We ran r2SCAN meta-GGA on Al substituting for Si (site 3 of 3) in Y2Ir3GaSi4 in C222 (1 out of 12) and found that its N(E) within ~0.4 eV of E_F is 0.437 states/eV per atom.
We ran BLYP on a (110) film of NbPdZn2 (about 8 Å thick (on the ordered crystal's own axes), with W for the outermost Nb) and found that its N(E) within ~0.2 eV of E_F is 0.524 states/eV per atom.
When CdHgZn3Te5 in R3m is calculated with DFT (PBEsol), the computed direct gap E_g,dir is 0.331 eV.
We ran r2SCAN meta-GGA on Ta2MnIn in P4/mmm and found that its N(E) within ~0.4 eV of E_F is 0.627 states/eV per atom.
We ran HSE06 hybrid DFT on Ni5CuGe2 in Pbam and found that its N(E) within ~0.4 eV of E_F is 0.317 states/eV per atom.
When As substituting for N in P4N3Cl11 in R3 (1 out of 6) is calculated with vdW-DF-cx, the computed largest eigenvalue gap in the neighborhood of the Fermi level is 2.303 eV and the computed energy gap between occupied and unoccupied states is 2.303 eV.
When Sb substituting for Te in Ra2TeF2 in I4/mmm (1 out of 5) is calculated with HSEsol (remark: doubtful: the run may have ended in a false, metastable or unconverged electronic or spin state), the computed largest eigenvalue gap in the neighborhood of the Fermi level is 2.284 eV.
We ran DFT (PBEsol) on a (1 0 1) slab of Fe5PtPd4 in P4/mmm (film thickness 10.6 Å) and found that its net magnetization is 1.66 μB/atom.
When a neutral Te interstitial in Zr6AlTe2 in P31m (27-atom cell) is calculated with r2SCAN meta-GGA, the N(E) within ~0.4 eV of E_F is 0.664 states/eV per atom.
We ran r2SCAN+D3(BJ) on Lu substituting for Ca in powellite (CaMoO4) (1 out of 8) and found that its total spin moment m_s of the cell is 1 μ_B and its highest spin magnetic moment among all atomic sites is 0.228 μ_B.
When a (1 0 0) slab of In4GaAsSb4 in Imm2 (film thickness 9.0 Å) is calculated with r2SCAN+D4, the E_vac − E_CBM is 3.97 eV.
We ran HSE06 hybrid DFT on Zr substituting for Ti in TiIrGe in P63/mmc (1 out of 12) (remark: doubtful: it includes the strain energy of another functional's geometry) and found that its substitutional energy is -0.08 eV.
We ran r2SCAN meta-GGA on a (11-20) slab of GdCuO2 in R-3m (film thickness 3.6 Å) and found that its E_vac − E_CBM is 2.03 eV.
We ran HSE06 hybrid DFT on a (1 1 0) slab of MnAu2Ga in Fm-3m (film thickness 6.7 Å) and found that its net magnetization is 1.14 μB/atom.
When the (10-10) surface of GaF3 in R-3c (4.3 Å film) is calculated with HISS (remark: doubtful: the cells may differ in a second way, such as a distortion that only some of them made, so their differences needn't come from the stated change), the VBM depth below vacuum is 12.66 eV.
When a sheet of Ga6Te4SeS in Cm (1 layer) is calculated with r2SCAN+D3(BJ), the CBM effective mass is 0.38 m_0.
When Sc substituting for La in orthorhombic LaTiO3 in Pnma (1 out of 8) is calculated with r2SCAN meta-GGA, the lattice parameter along the a axis is 5.556 Å, the b lattice parameter is 7.891 Å, the unit-cell parameter c is 5.524 Å, the mean dopant-site bond length (CN = 8) is 2.509 Å and the relative change in mean atomic volume is -1.422 %.
We ran HSE06 hybrid DFT on Pb5CdSe3Te3 in Pmm2 and found that its computed largest eigenvalue gap in the neighborhood of the Fermi level is 0.873 eV and its computed energy gap between occupied and unoccupied states is 0.873 eV.
When Ag2Sn2SiGeSe8 in C2 is calculated with HSE06 hybrid DFT, the heat of formation is -0.28 eV atom⁻¹.
When I substituting for Br in Sr4BiTe2Br in I4/mmm (1 out of 4) is calculated with HSE06 hybrid DFT, the computed largest eigenvalue gap in the neighborhood of the Fermi level is 1.640 eV and the computed energy gap between occupied and unoccupied states is 1.640 eV.
We ran MACE-MPA-0 (machine-learned potential) on La5P4Sb in C2/m and found that its heat of formation is -1.51 eV atom⁻¹.
When Ba2SrIn2As4 in C2/m is calculated with r2SCAN meta-GGA, the lowest optical phonon frequency at Γ (imaginary shown as negative) is 51.78 1/cm.
When Ba3Sc2O6 in I4/mmm is calculated with SevenNet-0 (machine-learned potential), the volume per atom is 17.3 Å³ per atom.
When a (110) film of Ca3Mg2Al (≈11 Å thick, Ca → La substitution at the outermost Ca sites) is calculated with HSE06 hybrid DFT, the N(E) within ~0.2 eV of E_F is 0.586 states/eV per atom.